First-principles data

Na2YWO4(PO4) (space group Ibca)
functional: DFT (r2SCAN)
first-neighbor distance r(P–O): 1.54 Å
first-neighbor distance r(W–O): 1.77 Å
first-neighbor distance r(Na–O): 2.27 Å
first-neighbor distance r(Y–O): 2.27 Å

Cs2Sr2AsP (space group P4mm)
functional: r2SCAN+rVV10
first-neighbor distance r(Sr–P): 3.05 Å
first-neighbor distance r(Sr–As): 3.11 Å
first-neighbor distance r(Cs–As): 3.54 Å
first-neighbor distance r(Cs–P): 3.56 Å

AgAu2AlTe4 (space group I-42m)
functional: r2SCAN+rVV10
first-neighbor distance r(Al–Te): 2.63 Å
first-neighbor distance r(Au–Te): 2.69 Å
first-neighbor distance r(Ag–Te): 2.73 Å

Cu2Ag (space group I4/mmm)
functional: DFT (r2SCAN)
dNN(Cu–Cu): 2.46 Å
first-neighbor distance r(Cu–Ag): 2.70 Å
dNN(Ag–Ag): 2.84 Å

KCuZrF7 (space group Cmcm)
functional: r2SCAN+U
first-neighbor distance r(Cu–F): 1.86 Å
first-neighbor distance r(Zr–F): 2.01 Å
first-neighbor distance r(K–F): 2.69 Å

MgSe2O7 (space group P-1)
functional: DFT (r2SCAN)
first-neighbor distance r(Se–O): 1.61 Å
first-neighbor distance r(Mg–O): 2.05 Å

TmNi4In (space group F-43m)
functional: DFT (r2SCAN)
dNN(Ni–Ni): 2.43 Å
first-neighbor distance r(Ni–In): 2.87 Å
first-neighbor distance r(Tm–Ni): 2.88 Å

Ba8Ga10O5(BO3)12 (space group P-1)
functional: DFT (r2SCAN)
first-neighbor distance r(B–O): 1.34 Å
first-neighbor distance r(Ga–O): 1.80 Å
first-neighbor distance r(Ba–O): 2.68 Å

Mn2Ni5Pt (space group Pbam)
functional: DFT (r2SCAN)
first-neighbor distance r(Mn–Ni): 2.49 Å
dNN(Ni–Ni): 2.52 Å
first-neighbor distance r(Ni–Pt): 2.56 Å

Sc2CoIr5B2 (space group P4/mbm)
functional: DFT (r2SCAN)
first-neighbor distance r(Ir–B): 2.17 Å
first-neighbor distance r(Co–Ir): 2.61 Å
first-neighbor distance r(Sc–B): 2.62 Å

SrGa4S7 (space group Pmn21)
functional: DFT (r2SCAN)
first-neighbor distance r(Ga–S): 2.24 Å
first-neighbor distance r(Sr–S): 3.11 Å

PtSiSb (space group P21/c)
functional: DFT (r2SCAN)
first-neighbor distance r(Pt–Si): 2.41 Å
first-neighbor distance r(Si–Sb): 2.61 Å

Cs3GdF6 (space group I4/m)
functional: DFT (r2SCAN)
first-neighbor distance r(Gd–F): 2.22 Å
first-neighbor distance r(Cs–F): 2.87 Å

Nb4V2C3S3 (space group C2/c)
functional: DFT (r2SCAN)
first-neighbor distance r(V–C): 2.10 Å
first-neighbor distance r(Nb–C): 2.18 Å
first-neighbor distance r(V–S): 2.56 Å

Y2IrPt3Si4 (space group P-4m2)
functional: DFT (r2SCAN)
first-neighbor distance r(Pt–Si): 2.39 Å
first-neighbor distance r(Ir–Si): 2.46 Å
first-neighbor distance r(Y–Si): 3.12 Å

KCu2TcBr8 (space group P-1)
functional: r2SCAN+rVV10
first-neighbor distance r(Cu–Br): 2.36 Å
first-neighbor distance r(Tc–Br): 2.48 Å
first-neighbor distance r(K–Br): 3.20 Å

AuTeBr (space group P21/c)
functional: r2SCAN+rVV10
first-neighbor distance r(Au–Br): 2.53 Å
first-neighbor distance r(Au–Te): 2.63 Å

TlMnSbTe3 (space group P21/m)
functional: r2SCAN+rVV10
first-neighbor distance r(Mn–Te): 2.72 Å
first-neighbor distance r(Sb–Te): 2.88 Å
first-neighbor distance r(Tl–Te): 3.39 Å

C18H12O14Y2 (space group P-1)
functional: r2SCAN+rVV10
first-neighbor distance r(H–O): 0.98 Å
first-neighbor distance r(H–C): 1.08 Å
first-neighbor distance r(C–O): 1.25 Å
dNN(C–C): 1.38 Å
first-neighbor distance r(Y–O): 2.24 Å

hcp Pb (space group P63/mmc)
functional: DFT (r2SCAN)
dNN(Pb–Pb): 3.51 Å

YMn4Ga8 (space group I4/mmm)
functional: DFT (r2SCAN)
first-neighbor distance r(Mn–Ga): 2.58 Å
first-neighbor distance r(Y–Ga): 3.00 Å

Mg4PdGa2 (space group Cmmm)
functional: DFT (r2SCAN)
first-neighbor distance r(Mg–Ga): 2.75 Å
first-neighbor distance r(Mg–Pd): 2.78 Å

LaB2O4F (space group Pbca)
functional: DFT (r2SCAN)
first-neighbor distance r(B–O): 1.32 Å
first-neighbor distance r(La–F): 2.38 Å

Zr6C2NS3 (space group C2/m)
functional: DFT (r2SCAN)
first-neighbor distance r(Zr–C): 2.31 Å
first-neighbor distance r(Zr–N): 2.32 Å
first-neighbor distance r(Zr–S): 2.69 Å